Compound, Space group, System, Functional, Density of states within about 0.2 eV of the Fermi level [states/eV per atom]
InSrBa2C, P4/mmm, keeping the Ba2SrInO lattice, HSE06, 1.294